DFT results

Compound	Space group	Theory	Gap slope with pressure [meV/GPa]	Theoretical gap slope with log volume [eV]	Theoretical least direct gap slope with log volume [eV]	Hydrostatic bulk modulus [GPa]
monoclinic Li₂Sn(OH)₆·2H₂O	P2₁/c, no. 14	r2SCAN+rVV10	79.3	-3.85	-4.00	48.5